First-principles data

formula & symmetry & theory & result \\
\hline
tetragonal CuMoF$_{6}$ & I4/mmm, tetragonal & r2SCAN+U & hole effective mass in the ab plane 10 m₀; hole mass parallel to the c-axis 3.1 m₀ \\
orthorhombic PbAl$_{2}$O$_{5}$ & Cmcm, orthorhombic & DFT-r2SCAN & hole mass parallel to the c-axis 0.75 m₀; m$_{h}$* (∥ b) 5.0 m₀; m*$_{h}$,a 7.7 m₀ \\